DFT results

EAM (force field) run on PdNi4Ag (F-43m) (remark: without LO-TO splitting) finished: highest-frequency Γ mode without LO–TO splitting = 397 cm⁻¹
SevenNet-l3i5 (machine-learned potential) run on Co4AuGa5 (P4/mmm) (remark: without LO-TO splitting) finished: highest-frequency Γ mode without LO–TO splitting = 240 cm⁻¹